Simulation summary

According to DFT (r2SCAN), intermetallic Zr₂PdGa in Amm2 has a formation energy of -0.64 eV/atom.